DFT results

| Compound | Space group | System | Functional | Result |
|---|---|---|---|---|
| CrIr2 | Pnma | - | r2SCAN | EFG asymmetry parameter η at the Cr site 0.14 |
| CsTbS2 | R-3m | holes | r2SCAN+SOC | maximum PF/τ at 300 K 10 ×10¹⁰ W/(m K² s) |
| Co2RhPt | I4/mmm | - | r2SCAN+SOC | orbital moment per Rh atom (M ∥ c) 0.032 μ_B; orbital moment per Pt atom (M ∥ c) 0.097 μ_B; orbital moment per Co atom (M ∥ a) 0.078 μ_B; orbital moment per Rh atom (M ∥ a) 0.056 μ_B; orbital moment per Pt atom (M ∥ a) 0.122 μ_B |
| Ge4Se3S | P-1 | - | HSE06+SOC | equilibrium electron-hole pair density of the undoped crystal at 600 K 1e+14 per cm³ |